crystal, symmetry, case, functional, result
CoZnO2, "Cm, no. 8", "(001) in-plane biaxial strain of -2.25%, no out-of-plane cell relaxation", PET-OMat-S (machine-learned potential), elastic strain energy 11.85 meV atom⁻¹; average in-plane stress (tensile positive) -7.101 GPa
ZrTiO4, I-4m2, -1.2% uniaxial strain along [110], PBEsol, elastic strain energy 0.792 meV atom⁻¹; applied uniaxial stress (σ > 0 for tension) -1.587 GPa